Rh [Fm-3m], free-standing 3.08 nm thick (111) film, 14 atomic layers, with 8 H atoms/nm² adsorbed in an ordered layer on the top face
functional: PBEsol on rescaled r2SCAN geometries
remark: this method missed its lab check on elements' work functions
work function (mean of the top and bottom faces): 5.29 eV

cubic Ni [Fm-3m, No. 225], freestanding [100]-oriented nanowire, 0.48 nm in diameter,, 6 atoms per unit cell
functional: PBEsol
remark: this method missed its lab check on elements' work functions
work function: 4.45 eV

O/Ta(110) with 19.6 O atoms nm⁻² adsorbed on the originally clean surface, 0.92 nm² slab cell
functional: r2SCAN+rVV10
remark: a rebuilt layer, which a real surface needn't reach; this method missed its lab check on level shifts
work function: 4.18 eV
change in work function from the unmodified surface: -0.77 eV

an adlayer of atomic C on Ir(100), 1.19 nm² cell
functional: rev-vdW-DF2
remark: the surface itself rearranges; lies above a mixture of thinner and denser layers in rev-vdW-DF2
work function (8.4 per nm²): 5.57 eV
mean Bader charge per adsorbate (8.4 per nm²): -0.56 e
work function (11.8 per nm²): 5.29 eV
mean Bader charge per adsorbate (11.8 per nm²): -0.55 e

hexagonal tantalum nitride (TaN) [P-6m2, No. 187], substrate-free layer, 1.3 nm thick, parallel to the (0001) plane, 9-atomic-layer slab, Ta termination on both surfaces, ordered Cl overlayer adsorbed on the upper one at a coverage of 6.7 atoms/nm²
functional: r2SCAN
remark: this method missed its lab check on elements' work functions
work function (mean of the top and bottom faces): 4.62 eV

initially bare NbN(100) after substitution of 2.6 N per nm², each by 3 F, 0.78 nm² slab cell
functional: rev-vdW-DF2//r2SCAN+rVV10
work function: 6.31 eV
change in work function from the unmodified surface: 2.76 eV

Me-amd overlayer on the mixed Al/Ru-terminated (110) face of RuAl, 1.01 nm² cell, Me-amd: N,N'-dimethylacetamidinate
functional: rev-vdW-DF2
work function (3.9 per nm²): 2.80 eV
mean Bader charge per adsorbate (3.9 per nm²): -0.52 e

cubic Mo-Al compound Mo₃Al [Pm-3n, No. 223], freestanding [110]-oriented nanowire, 0.44 nm in diameter,, Al₂Mo₅ per period, 7 atoms in total
functional: RPBE on rescaled r2SCAN geometries
remark: this method missed its lab check on elements' work functions; counted from a Fermi level inside its gap
work function: 3.68 eV

initially bare Si-Co-Si-trilayer-terminated CoSi₂(111) after adsorption of 3.6 Br per nm², 1.10 nm² slab cell
functional: RPBE//r2SCAN+rVV10
work function: 4.60 eV
change in work function from the unmodified surface: -0.45 eV

cubic Os-Al compound OsAl [Pm-3m, No. 221], substrate-free layer, 3.15 nm thick, parallel to the (100) plane, 21-layer slab, Al-terminated on both sides
functional: PBEsol on rescaled r2SCAN geometries
remark: this method missed its lab check on elements' work functions
work function: 3.13 eV

tetragonal tantalum arsenide (TaAs) [I4₁md, No. 109], substrate-free layer, 1.17 nm thick, parallel to the (001) plane, 8 atomic layers thick, inequivalent surfaces, Ta-terminated top covered by an ordered fluorine overlayer at 8.4 atoms nm⁻²
functional: RPBE on rescaled r2SCAN geometries
remark: this method missed its lab check on elements' work functions
work function (mean of the top and bottom faces): 5.50 eV

Al [Fm-3m], free-standing 2.41 nm diameter [111] nanowire, 199 atoms per repeat
functional: PBEsol on rescaled r2SCAN geometries
remark: this method missed its lab check on elements' work functions
work function: 4.10 eV

adsorbed oxygen atoms on the Al/Cu-terminated η2-CuAl(001) surface, indexed with b < c < a, slab cell with a surface area of 1.23 nm²
functional: rev-vdW-DF2
remark: the surface itself rearranges; at best metastable in rev-vdW-DF2; lies above a mixture of thinner and denser layers in rev-vdW-DF2
work function (6.5 per nm²): 5.24 eV
mean Bader charge per adsorbate (6.5 per nm²): -1.64 e

I/W(110) with 7.1 I atoms nm⁻² adsorbed on the originally clean surface, 0.85 nm² slab cell
functional: rev-vdW-DF2//r2SCAN+rVV10
remark: r2SCAN+rVV10 missed its lab check on level shifts
work function: 4.01 eV
change in work function from the unmodified surface: -0.99 eV

hexagonal vanadium silicide (VSi₂) [P6₂22, No. 180], substrate-free layer, 2.32 nm thick, parallel to the (0001) plane, 11-layer slab
functional: RPBE on rescaled r2SCAN geometries
remark: this method missed its lab check on elements' work functions
work function: 3.97 eV

hexagonal tungsten carbide (WC) [P-6m2, No. 187], substrate-free layer, 1.28 nm thick, parallel to the (0001) plane, 9-atomic-layer slab, W termination on both surfaces, ordered F overlayer adsorbed on the upper one at a coverage of 6.8 atoms/nm²
functional: r2SCAN
remark: this method missed its lab check on elements' work functions
work function (mean of the top and bottom faces): 4.58 eV

F/Ru(10-10) with 17.4 F atoms nm⁻² adsorbed on the originally clean surface, 0.92 nm² slab cell
functional: rev-vdW-DF2//r2SCAN+rVV10
remark: a rebuilt layer, which a real surface needn't reach; its electronic state is in doubt; r2SCAN+rVV10 missed its lab check on level shifts; r2SCAN+rVV10's magnetism here may be an artefact
work function: 7.48 eV
change in work function from the unmodified surface: 2.46 eV

Cl/Pd(100) with 13.2 Cl atoms nm⁻² adsorbed on the originally clean surface, 1.21 nm² slab cell
functional: r2SCAN+rVV10
remark: a rebuilt layer, which a real surface needn't reach; its electronic state is in doubt; r2SCAN+rVV10's magnetism here may be an artefact; this method missed its lab check on level shifts
work function: 6.08 eV
change in work function from the unmodified surface: 0.94 eV

orthorhombic titanium silicide (TiSi) [Pnma, No. 62], substrate-free layer, 1.95 nm thick, parallel to the (100) plane, 24 atomic planes, both surfaces ending in Ti 0.86 Å above the adjacent Si plane as cut
functional: PBEsol on rescaled r2SCAN geometries
remark: this method missed its lab check on elements' work functions
work function: 2.99 eV

orthorhombic palladium silicide (PdSi) [Pnma, No. 62], substrate-free layer, 0.17 nm thick, parallel to the (010) plane, 1-atomic-layer slab
functional: RPBE on rescaled r2SCAN geometries
remark: this method missed its lab check on elements' work functions; as cut, the layer is separate chains rather than a bonded sheet; partly reconstructed from the ideal cut
work function: 4.54 eV

S/Mo(211) with 12.4 S atoms nm⁻² adsorbed on the originally clean surface, 0.97 nm² slab cell
functional: rev-vdW-DF2//r2SCAN+rVV10
remark: a rebuilt layer, which a real surface needn't reach; r2SCAN+rVV10 missed its lab check on level shifts; r2SCAN+rVV10's magnetism here may be an artefact
work function: 5.24 eV
change in work function from the unmodified surface: 0.89 eV

tetragonal Al-Zr compound Al₃Zr [I4/mmm, No. 139], substrate-free layer, 1.22 nm thick, parallel to the (101) plane, D023, 25 atomic planes, Al on top and bottom, termination cut 0.49 Å over the next Al layer
functional: r2SCAN
remark: this method missed its lab check on elements' work functions
work function: 4.70 eV

adlayer of atomic Cu on Al/Cu-terminated θ-CuAl2(101), slab cell with a surface area of 1.41 nm²
functional: rev-vdW-DF2
remark: the surface itself rearranges; may be far too high, as forms that rebuild the surface were set aside
work function (8.5 per nm²): 4.50 eV
mean Bader charge per adsorbate (8.5 per nm²): -0.98 e

orthorhombic Cu-Al compound Cu₃Al [Pmmn, No. 59], substrate-free layer, 0.39 nm thick, parallel to the (010) plane, with a the shorter of a and b, 3 atomic layers, both terminations Al/Cu
functional: r2SCAN
remark: this method missed its lab check on elements' work functions
work function: 4.26 eV